Within harmonic transition-state theory on optB88-vdW//rev-vdW-DF2, the reaction Pt(CH3)2(CO)2* → Pt(CH2)(CH3)(CO)2* + H* on Si-terminated PtSi(011) (axes b < a < c) precovered with 2.5 H per nm² (1.58 nm² cell) (remark: the same calculation in rev-vdW-DF2 missed its lab check on clean surfaces' barriers; it may split as it lands; may be too fast, as any rise to the separated fragments isn't counted) is found to have a log10 of the forward rate constant in s⁻¹ (200 °C) of -1.5, a log10 of the forward rate constant in s⁻¹ (300 °C) of 1.0 and a log10 of the forward rate constant in s⁻¹ (400 °C) of 2.7.

Within harmonic transition-state theory on r2SCAN+rVV10//rev-vdW-DF2, C2H6_ad → 2 CH3_ad on Ir(100) (remark: the same calculation in rev-vdW-DF2 missed its lab check on barriers; only an estimate, as no saddle converged) is found to have a log10 of the forward rate constant in s⁻¹ (200 °C) of -2.3, a log10 of the forward rate constant in s⁻¹ (300 °C) of 0.1, a log10 of the forward rate constant in s⁻¹ (400 °C) of 1.9, a log10 of the backward rate constant in s⁻¹ (300 °C, per site at unit coverages) of -3.2 and a log10 of the reaction probability per collision from the gas (300 °C) of -10.5.

Within harmonic transition-state theory on optB88-vdW//rev-vdW-DF2, the reaction AlI3* → AlI2* + I* on Al/Ir-terminated IrAl(110) precovered with 7.8 Cl per nm² (1.02 nm² cell) (remark: the same calculation in rev-vdW-DF2 missed its lab check on clean surfaces' barriers; the layer rearranges into a higher form than its reference, and a lower one may exist; the barrier may be too high, as the path starts above the reactants' lowest state; the saddle is mainly another motion than the bond's breaking; may be too fast, as any rise to the separated fragments isn't counted) is found to have a log10 of the forward rate constant in s⁻¹ (200 °C) of 5.7, a log10 of the forward rate constant in s⁻¹ (300 °C) of 6.9 and a log10 of the forward rate constant in s⁻¹ (400 °C) of 7.7.

Within harmonic transition-state theory on r2SCAN+rVV10//rev-vdW-DF2, the reaction Co(tmeda)Cl2* + Si* → Co(tmeda)Cl* + SiCl* on Co(0001) (tmeda: tetramethylethylenediamine) (remark: the same calculation in rev-vdW-DF2 missed its lab check on barriers; a bond is so stretched that an adsorbate may be little more than its pieces; close to its periodic image, so may depend on the cell's size; only an estimate, as no saddle converged; further bonds break past the saddle) is found to have a log10 of the forward rate constant in s⁻¹ (200 °C, per site at unit coverages) of 6.2, a log10 of the forward rate constant in s⁻¹ (300 °C, per site at unit coverages) of 7.4 and a log10 of the forward rate constant in s⁻¹ (400 °C, per site at unit coverages) of 8.3.

the elementary step Hf(NH3)Br2* → Hf(NH3)Br* + Br* at the Hf/N-terminated (100) surface of HfN was studied in harmonic transition-state theory on r2SCAN+rVV10//rev-vdW-DF2 (remark: the same calculation in rev-vdW-DF2 missed its lab check on barriers), where its log10 of the forward rate constant in s⁻¹ (200 °C) equals 5.1, its log10 of the forward rate constant in s⁻¹ (300 °C) equals 6.4 and its log10 of the forward rate constant in s⁻¹ (400 °C) equals 7.3.

the reaction Ti(N(CH3)2)2Cl2* → Ti(CH3NCH2)(N(CH3)2)Cl2* + H* on Si-terminated C54-TiSi2(111) precovered with 8.8 Cl per nm² (supercell area of 1.36 nm²) was studied in harmonic transition-state theory on RPBE//rev-vdW-DF2 (remark: the surface itself rearranges; the layer rearranges into a lower form than its reference; the barrier may be too high, as the path starts above the reactants' lowest state; counts from the reactant's rearranged layer; the top may be too high, as its layer is in a higher form than the reactant's; the search may have missed a lower arrangement of the layer; may include a further rebuilding of the surface; may be too fast, as any rise to the separated fragments isn't counted; the reactant is unbound in this method, so this means little), where its log10 of the forward rate constant in s⁻¹ (200 °C) equals -10.4, its log10 of the forward rate constant in s⁻¹ (300 °C) equals -6.5 and its log10 of the forward rate constant in s⁻¹ (400 °C) equals -3.7.

CF2C(O)CC(CF2)O(ads) → CF2C(O)CC(CF)O(ads) + F(ads) on Al/Cu-terminated η2-CuAl(001) in the b < c < a axis setting was studied in harmonic transition-state theory on r2SCAN+rVV10//rev-vdW-DF2 (remark: the same calculation in rev-vdW-DF2 missed its lab check on barriers; the saddle has no imaginary mode on a rigid slab), where its log10 of the forward rate constant in s⁻¹ (200 °C) equals 9.0, its log10 of the forward rate constant in s⁻¹ (300 °C) equals 9.5, its log10 of the forward rate constant in s⁻¹ (400 °C) equals 9.9 and its log10 of the backward rate constant in s⁻¹ (300 °C, per site at unit coverages) equals -4.4.

the elementary step *AlH2(N(CH3)3) → *AlH2 + *N(CH3)3 on the (111) surface of platinum was studied in harmonic transition-state theory on optB88-vdW//rev-vdW-DF2 (remark: the same calculation in rev-vdW-DF2 missed its lab check on barriers; a pose with a barely broken bond is lower; the path may rise further; only an estimate, as no saddle converged; further bonds break past the saddle), where its log10 of the forward rate constant in s⁻¹ (200 °C) equals 9.4, its log10 of the forward rate constant in s⁻¹ (300 °C) equals 9.9 and its log10 of the forward rate constant in s⁻¹ (400 °C) equals 10.3.

Within harmonic transition-state theory on r2SCAN+rVV10//rev-vdW-DF2, the dissociation SiH2Cl2* → SiH2Cl* + Cl* on the mixed Ru/Si-terminated RuSi(110) surface (CsCl structure) precovered with 2.1 tmm per nm² (0.97 nm² cell, tmm: trimethylenemethane) (remark: the same calculation in rev-vdW-DF2 missed its lab check on clean surfaces' barriers; the surface itself rearranges; the layer rearranges into a higher form than its reference, and a lower one may exist; an adsorbed state may be short-lived; it may split as it lands; the barrier may be far too high, as the path may not begin at the reactant's lowest pose) is found to have a log10 of the forward rate constant in s⁻¹ (200 °C) of 5.9, a log10 of the forward rate constant in s⁻¹ (300 °C) of 7.1 and a log10 of the forward rate constant in s⁻¹ (400 °C) of 7.9.

Within harmonic transition-state theory on optB88-vdW//rev-vdW-DF2, CCHCH2CCCHCHC* dissociation into CCH2CHC* and CCHCHC* on O-precovered Rh(211) (5.6 O/nm²) (supercell area of 1.07 nm²) (remark: the same calculation in rev-vdW-DF2 missed its lab check on clean surfaces' barriers; the surface itself rearranges; the layer rearranges into a higher form than its reference, and a lower one may exist; the barrier may be too high, as the path starts above the reactants' lowest state; the saddle has no imaginary mode on a rigid slab; the search may have missed a lower arrangement of the layer) is found to have a log10 of the forward rate constant in s⁻¹ (200 °C) of -2.4, a log10 of the forward rate constant in s⁻¹ (300 °C) of 0.4 and a log10 of the forward rate constant in s⁻¹ (400 °C) of 2.3.

Within harmonic transition-state theory on rev-vdW-DF2, the surface step Si3H8* + Br* → SiH3SiH2SiH2* + HBr* on the Si-terminated (112) surface of tetragonal WSi2 with 6.4 pre-adsorbed Br per nm² (supercell area of 1.24 nm²) (remark: this method missed its lab check on clean surfaces' barriers; the surface itself rearranges; the layer rearranges into a higher form than its reference, and a lower one may exist; the layer has a lower arrangement that the search missed; the barrier may be too high, as the path starts above the reactants' lowest state) is found to have a log10 of the forward rate constant in s⁻¹ (200 °C, per site at unit coverages) of -11.8, a log10 of the forward rate constant in s⁻¹ (300 °C, per site at unit coverages) of -7.7 and a log10 of the forward rate constant in s⁻¹ (400 °C, per site at unit coverages) of -4.9.

Within harmonic transition-state theory on rev-vdW-DF2, the reaction ScI2* + H* → ScI* + HI* on Sc/Si-terminated ScSi(010) (axes c < a < b) (remark: this method missed its lab check on barriers; close to its periodic image, so may depend on the cell's size; a lower minimum lies just before the saddle; no saddle, and the path may rise further) is found to have a log10 of the forward rate constant in s⁻¹ (200 °C, per site at unit coverages) of -18.6, a log10 of the forward rate constant in s⁻¹ (300 °C, per site at unit coverages) of -12.8 and a log10 of the forward rate constant in s⁻¹ (400 °C, per site at unit coverages) of -8.8.

Within harmonic transition-state theory on r2SCAN+rVV10//rev-vdW-DF2, scission of surface-bound Ru(PF3)3 into surface-bound Ru(PF3)2 and PF3 on the Al/Ru termination of RuAl(110) (remark: the same calculation in rev-vdW-DF2 missed its lab check on barriers; the slab's lower magnetic state isn't used) is found to have a log10 of the forward rate constant in s⁻¹ (200 °C) of 10.1, a log10 of the forward rate constant in s⁻¹ (300 °C) of 10.6 and a log10 of the forward rate constant in s⁻¹ (400 °C) of 10.9.

the reaction HCOOH* → HCOO* + H* on Ru(10-15) precovered with 1.8 (EtCp) per nm² (1.69 nm² cell) was studied in harmonic transition-state theory on RPBE//rev-vdW-DF2 (remark: an adsorbed state may be short-lived), where its log10 of the forward rate constant in s⁻¹ (200 °C) equals 11.1, its log10 of the forward rate constant in s⁻¹ (300 °C) equals 11.6 and its log10 of the forward rate constant in s⁻¹ (400 °C) equals 11.9.

Within harmonic transition-state theory on RPBE//rev-vdW-DF2, the reaction SiH3SiH2* → SiH3* + SiH2* on Si-terminated IrSi(011) (axes b < a < c) precovered with 10.2 F per nm² (supercell area of 1.57 nm²) (remark: the surface itself rearranges; the layer rearranges into a lower form than its reference; an adsorbed state may be short-lived; the layer has a lower arrangement that the search missed; counts from the reactant's rearranged layer; the top may be too high, as its layer is in a higher form than the reactant's; the search may have missed a lower arrangement of the layer; may include a further rebuilding of the surface; the barrier may be far too high, as the top wasn't joined to the reactant; no saddle, as the path falls straight to the products) is found to have a log10 of the forward rate constant in s⁻¹ (200 °C) of -10.0, a log10 of the forward rate constant in s⁻¹ (300 °C) of -6.2 and a log10 of the forward rate constant in s⁻¹ (400 °C) of -3.6.

Within harmonic transition-state theory on r2SCAN+rVV10//rev-vdW-DF2, the elementary step SiH2Cl2* → SiH2Cl* + Cl* on NiSi(111) (Ni/Si termination) precovered with 1.9 cyclopentadienyl (Cp) per nm² (supercell area of 1.54 nm²) (remark: the same calculation in rev-vdW-DF2 missed its lab check on clean surfaces' barriers; an adsorbed state may be short-lived; getting through the layer probably has a higher barrier; only an estimate, as no saddle converged) is found to have a log10 of the forward rate constant in s⁻¹ (200 °C) of 12.1, a log10 of the forward rate constant in s⁻¹ (300 °C) of 12.0 and a log10 of the forward rate constant in s⁻¹ (400 °C) of 11.9.

Br elimination from adsorbed SiBr2 to adsorbed SiBr on Si-terminated ZrSi2(021) (lattice axes c < a < b) was studied in harmonic transition-state theory on r2SCAN+rVV10//rev-vdW-DF2 (remark: the same calculation in rev-vdW-DF2 missed its lab check on barriers), where its log10 of the forward rate constant in s⁻¹ (200 °C) equals 9.6, its log10 of the forward rate constant in s⁻¹ (300 °C) equals 10.1, its log10 of the forward rate constant in s⁻¹ (400 °C) equals 10.5, its log10 of the backward rate constant in s⁻¹ (300 °C, per site at unit coverages) equals 1.3 and its log10 of the reaction probability per collision from the gas (300 °C) equals 0.0.

Within harmonic transition-state theory on optB88-vdW//rev-vdW-DF2, the reaction CH3I* → CH3* + I* on Al/Cu-terminated θ-CuAl2(101) (remark: the same calculation in rev-vdW-DF2 missed its lab check on barriers) is found to have a log10 of the forward rate constant in s⁻¹ (200 °C) of 6.1, a log10 of the forward rate constant in s⁻¹ (300 °C) of 7.2, a log10 of the forward rate constant in s⁻¹ (400 °C) of 8.0, a log10 of the backward rate constant in s⁻¹ (300 °C, per site at unit coverages) of -7.5 and a log10 of the reaction probability per collision from the gas (300 °C) of -3.7.

the reaction SiH3CH3* → CH3* + SiH3* on Si-terminated MnP-type RhSi(011) (axes b < a < c) precovered with 10.1 F per nm² (supercell area of 1.58 nm²) was studied in harmonic transition-state theory on r2SCAN+rVV10//rev-vdW-DF2 (remark: the same calculation in rev-vdW-DF2 missed its lab check on clean surfaces' barriers; the surface itself rearranges; the layer rearranges into a lower form than its reference; the layer has a lower arrangement that the search missed; the saddle has no imaginary mode on a rigid slab; counts from the reactant's rearranged layer; the top may be too high, as its layer is in a higher form than the reactant's; may include a further rebuilding of the surface), where its log10 of the forward rate constant in s⁻¹ (200 °C) equals -6.3, its log10 of the forward rate constant in s⁻¹ (300 °C) equals -3.2 and its log10 of the forward rate constant in s⁻¹ (400 °C) equals -1.0.

the elementary step CH3CH(CH3)OH* → CH3CH(CH2)OH* + H* on F-covered Mo(110) with 10.7 preadsorbed F atoms per nm² (supercell area of 1.12 nm²) was studied in harmonic transition-state theory on optB88-vdW//rev-vdW-DF2 (remark: the same calculation in rev-vdW-DF2 missed its lab check on clean surfaces' barriers; the layer has a lower arrangement that the search missed; the layer rearranges into a higher form than its reference, and a lower one may exist; may be too fast, as any rise to the separated fragments isn't counted), where its log10 of the forward rate constant in s⁻¹ (200 °C) equals -0.7, its log10 of the forward rate constant in s⁻¹ (300 °C) equals 1.6 and its log10 of the forward rate constant in s⁻¹ (400 °C) equals 3.2.

the reaction Ni(tmeda)Cl2* → Ni(CH3N(CH2)CH2CH2N(CH3)CH3)Cl2* + H* on Al/Ni-terminated NiAl(110) precovered with 5.5 C2H5 per nm² (1.64 nm² cell, tmeda: tetramethylethylenediamine) was studied in harmonic transition-state theory on RPBE//rev-vdW-DF2 (remark: the layer has a lower arrangement that the search missed; the search may have missed a lower arrangement of the layer; the barrier may be too low, as DFT didn't follow the whole path; may be too fast, as any rise to the separated fragments isn't counted; may be bound too weakly, as this method favours another spin; the reactant is unbound in this method, so this means little), where its log10 of the forward rate constant in s⁻¹ (200 °C) equals -5.0, its log10 of the forward rate constant in s⁻¹ (300 °C) equals -1.9 and its log10 of the forward rate constant in s⁻¹ (400 °C) equals 0.4.

Within harmonic transition-state theory on optB88-vdW//rev-vdW-DF2, the reaction Si2H6* → 2 SiH3* on Co/Si-terminated CoSi(100) precovered with 1.3 iPr-amd per nm² (1.56 nm² cell, iPr-amd: N,N'-diisopropylacetamidinate) (remark: the same calculation in rev-vdW-DF2 missed its lab check on clean surfaces' barriers; it may split as it lands; the barrier may be too high, as the path starts above the reactants' lowest state) is found to have a log10 of the forward rate constant in s⁻¹ (200 °C) of 0.3, a log10 of the forward rate constant in s⁻¹ (300 °C) of 2.5 and a log10 of the forward rate constant in s⁻¹ (400 °C) of 4.1.

Within harmonic transition-state theory on r2SCAN+rVV10//rev-vdW-DF2, the surface step MoO2Br2* + SiH3* → MoO2Br* + SiH3Br* on the silicon-terminated (110) face of Mo5Si3 (remark: the same calculation in rev-vdW-DF2 missed its lab check on barriers; a much lower path may exist; further bonds break past the saddle) is found to have a log10 of the forward rate constant in s⁻¹ (200 °C, per site at unit coverages) of -11.0, a log10 of the forward rate constant in s⁻¹ (300 °C, per site at unit coverages) of -6.7, a log10 of the forward rate constant in s⁻¹ (400 °C, per site at unit coverages) of -3.6 and a log10 of the backward rate constant in s⁻¹ (300 °C, per site at unit coverages) of -5.1.

Within harmonic transition-state theory on optB88-vdW//rev-vdW-DF2, the elementary step SiH3N(CH3)2* ⟶ N(CH3)2* + SiH3* on CoSi2(111) (Si termination) precovered with 1.8 PF3/nm² (supercell area of 1.12 nm²) (remark: the same calculation in rev-vdW-DF2 missed its lab check on clean surfaces' barriers; a lower path may have been missed; may be too fast, as any rise to the separated fragments isn't counted) is found to have a log10 of the forward rate constant in s⁻¹ (200 °C) of 7.7, a log10 of the forward rate constant in s⁻¹ (300 °C) of 8.5 and a log10 of the forward rate constant in s⁻¹ (400 °C) of 9.0.